Calculated properties

clean RuAl(110) surface, surface Ru atom (bonded to H, 6 Al and 4 Ru; 0.1 Å above the adsorbate-free surface's top heavy atom) beside reacted EtSH (split into C2H5S (on Ru) and H (on Ru)), coverage 1.00 per nm² by PBEsol ΔSCF on r2SCAN+rVV10 geometries (remark: its lab check passed, but had no case like this; other products may be lower) → core-level Ru 3d5/2 binding-energy shift (relative to the substrate's own line) -0.06 eV
Mo(110), with half a layer of O in threefold hollows (2×1), Ru atom (bonded to 6 C, and to 2 O and Mo of the surface) of intact adsorbed (benzene)(1,3-cyclohexadiene)ruthenium, coverage 0.89 per nm² by r2SCAN ΔSCF on r2SCAN+rVV10 geometries (remark: not checked against measurements; partly dissociated, with a bond stretched by over 18%; at best metastable, as a reacted form is lower; less sure for a transition metal in a compound) → core-level Ru 3d5/2 binding-energy shift (relative to Ru bonded to 10 C in gaseous Ru(C6H6)(chd), after adding the adsorbate-free surface's work function) -0.42 eV, initial-state part of the Ru 3d5/2 shift (relative to Ru bonded to 10 C in gaseous Ru(C6H6)(chd), after adding the adsorbate-free surface's work function) 1.83 eV, final-state (screening) part of the Ru 3d5/2 shift (relative to Ru bonded to 10 C in gaseous Ru(C6H6)(chd), after adding the adsorbate-free surface's work function) -2.25 eV
β-Si₃N₄ (0001) with surface densities of 6.0 nm⁻² for NH₂ and 6.0 nm⁻² for NH, Ru atom (in C7H9Ru; bonded to 5 C, and to 2 N of the surface) of the adsorbed product of the step N-H* + Ru(EtCp)2 → N-Ru(EtCp)* + EtCpH, coverage 0.67 per nm² by PBEsol ΔSCF on r2SCAN+rVV10 geometries (remark: not checked against measurements; the product may have lower forms; less sure for a transition metal in a compound) → core-level Ru 3d5/2 binding-energy shift (relative to Ru bonded to 10 C in gaseous Ru(EtCp)2) -1.35 eV
bare AlN(10-10), Ru atom (bonded to 5 C, and to 2 N and 2 Al of the surface) of intact adsorbed RuCp2, coverage 1.08 per nm² by r2SCAN ΔSCF on r2SCAN+rVV10 geometries (remark: not checked against measurements; partly dissociated, with a bond stretched by over 18%; less sure for a transition metal in a compound) → core-level Ru 3d5/2 binding-energy shift (relative to Ru bonded to 10 C in gaseous RuCp2) 0.37 eV, initial-state part of the Ru 3d5/2 shift (relative to Ru bonded to 10 C in gaseous RuCp2) 2.01 eV, final-state (screening) part of the Ru 3d5/2 shift (relative to Ru bonded to 10 C in gaseous RuCp2) -1.64 eV
amorphous SiO₂ with 4.1 OH groups/nm², Ru atom (in a molecule with no bond to the surface; bonded to 10 C) of intact adsorbed (benzene)(1,3-cyclohexadiene)ruthenium, coverage 0.69 per nm² by HSE06 ΔSCF on r2SCAN+rVV10 geometries (remark: not checked against measurements; one small patch, and a learned potential made the glass; the surface is metastable, as it has a lower form; less sure for a transition metal in a compound) → core-level Ru 3d5/2 binding-energy shift (relative to Ru bonded to 10 C in gaseous Ru(C6H6)(chd)) 0.19 eV
Ru(0001) with a quarter monolayer of atomic oxygen adsorbed at hcp hollows in a (2×2) arrangement, Ru atom (bonded to 10 C) of intact adsorbed RuCp2, coverage 0.99 per nm² by RPBE ΔSCF on r2SCAN+rVV10 geometries (remark: not checked against measurements; less sure for a transition metal in a compound) → core-level Ru 3d5/2 binding-energy shift (relative to Ru bonded to 10 C in gaseous RuCp2, after adding the adsorbate-free surface's work function) -0.43 eV
clean W(110) surface, Ru atom (in C5H5Ru; bonded to 5 C, and to 4 W of the surface) of the adsorbed product of the step RuCp2 → Ru(C5H5)* + C5H5*, coverage 0.88 per nm² by r2SCAN ΔSCF on r2SCAN+rVV10 geometries (remark: not checked against measurements; the product may have lower forms; less sure for a transition metal in a compound) → core-level Ru 3d5/2 binding-energy shift (relative to Ru bonded to 10 C in gaseous RuCp2, after adding the adsorbate-free surface's work function) -1.23 eV, initial-state part of the Ru 3d5/2 shift (relative to Ru bonded to 10 C in gaseous RuCp2, after adding the adsorbate-free surface's work function) 1.82 eV, final-state (screening) part of the Ru 3d5/2 shift (relative to Ru bonded to 10 C in gaseous RuCp2, after adding the adsorbate-free surface's work function) -3.05 eV